First-principles data

| formula | symmetry | case | method | distance from the Ar atom to its nearest neighbour, In (charge +2) [Å] | distance from the Ar atom to its nearest neighbour, In (charge 0) [Å] |
|---|---|---|---|---|---|
| cubic ordered InAs0.25P0.75 | No. 215 | Ar_i center, an ordered alloy | r²SCAN+rVV10 | 2.78 | 2.78 |